DFT results

PW91 predicts that rhombohedral Ba2LaTaO6 in No. 148 has a formation energy of -3.34 eV/atom.